First-principles data

* AlNi [P4/mmm]: EAM (force field) (remark: doubtful: the cell and its end members may not have kept one structure) ΔE_mix vs. Fm-3m Al and Fm-3m Ni -605.9 meV per atom